Calculated properties

crystal & functional & remark & reaction energy (each species adsorbed separately) [eV] \\
\hline
reaction Mo(CH3NCH2)(N(CH3)2)3* → Mo(N(CH3)2)3* + CH3NCH2* on Si-terminated Mo5Si3(110) & rev-vdW-DF2 & this method puts whole depositions too far uphill & -1.43 \\